First-principles data

Q: What does r2SCAN give for Rb₂AgHgF₆ in No. 225?
A: The density of states at the Fermi level with spin-orbit coupling is 0.23 per eV per atom.

Q: What does r2SCAN give for La₂Mg₃In₄ in No. 64?
A: The V_zz(La) is 7.06 ×10²¹ V/m², the η_Q(La) is 0.17, the magnitude of the La quadrupole coupling constant is 35.1 MHz and the maximum lanthanum nuclear quadrupole resonance (NQR) frequency is 7.51 MHz.

Q: What does r2SCAN+rVV10 give for Ba4Te3Br2 in C2/m?
A: The average Ba Bader charge is 1.46 e, the average Te Bader charge is -1.40 e and the average Br Bader charge is -0.81 e.

Q: What does r2SCAN give for Sr₂AmVO₆ in No. 225?
A: The 6d-projected electron count per Am site in the occupied bands is 1.5, the occupied Am 6d band center relative to the Fermi level is -4.77 eV, the 5f-projected electron count per Am site in the occupied bands is 6.1, the occupied Am 5f band center relative to the Fermi level is -1.42 eV, the 3d-projected electron count per V site in the occupied bands is 2.9 and the occupied V 3d band center relative to the Fermi level is -4.75 eV.

Task: estimate the r2SCAN result for LaSc₂Zn in No. 123.
Answer: net magnetic moment μ 0.00 Bohr magnetons per atom

Q: What does r2SCAN give for Ti₅VSe₁₀ in No. 2?
A: The cell volume per atom is 21.4 Å3/atom.

Task: estimate the r2SCAN+U result for Na₁₄Mn₂O₉ in No. 147.
Answer: electron effective mass 0.34 m0

Q: What does r2SCAN give for Sr₂Pd₄PtGe₃ in No. 115?
A: The 4d-projected electron count per Pd site in the occupied bands is 9.3, the occupied Pd 4d band center relative to the Fermi level is -3.44 eV, the 5d-projected electron count per Pt site in the occupied bands is 9.2, the occupied Pt 5d band center relative to the Fermi level is -2.63 eV, the 4s-projected electron count per Ge site in the occupied bands is 1.6 and the occupied Ge 4s band center relative to the Fermi level is -8.81 eV.